Computed values

Compound	Symmetry	System	Theory	Remark	Substitution energy [eV]
Co2 N1 Ta4	Fd-3m	substitutional copper impurity at the cobalt site, 1 in every 8 substituted	DFT-PBE	-	0.54
Cd1 Mg2 O4 Zn1	Cm	substitutional lanthanum impurity at the magnesium site (site 2 of 2), 1 in every 8 substituted	DFT-PBE	-	-0.67
A15 Nb3Sn	Pm-3n	As substituting for Sn, 1 in 8	DFT-PBEsol	-	-0.75
Hf3ZrO8	Pmm2	V substituting for Hf (site 1 of 2), 1 in 6	SCAN	doubtful: it includes the strain energy of another functional's geometry	3.97